Calculated properties

r2SCAN+U+rVV10 shifted to the HSE06 gap predicts that Tl2MoI4Cl2 (space group P-1) has a refractive index at long wavelengths of 2.91, an electronic permittivity of 8.47, a refractive index at 589 nm of 2.17, a birefringence at long wavelengths of 1.184, a birefringence at 589 nm of 1.402 and an onset of direct absorption at 1 per μm of 0.65 eV.